Computed values

| Crystal | Space group | Method | Magnitude of e²qQ/h at the B site [MHz] | Frequency of the uppermost B NQR line [MHz] |
|---|---|---|---|---|
| LiBH4 | Ama2 | r2SCAN meta-GGA | 0.198 | 0.112 |